DFT results

Q: What does HSE06 (partly with r2SCAN force constants) + T-matrix and Boltzmann transport give for Br replacing C in 3C-SiC (q = +3, n_def = 1 × 10²⁰ cm⁻³, no scattering by free carriers) (remark: the same calculation in r2SCAN missed its lab check on dopants that give free carriers; the defect's scattering is probably a little low; may not be converged in the phonon mesh; from a small supercell, whose images affect the defect strongly)?
A: The phonon thermal conductivity at 300 K with mean free paths limited to 20 nm by boundary scattering is 29.1 W/(m K), the phonon thermal conductivity at 300 K with mean free paths limited to 100 nm by boundary scattering is 59.7 W/(m K) and the phonon thermal conductivity at 300 K with mean free paths limited to 1000 nm by boundary scattering is 94.5 W/(m K).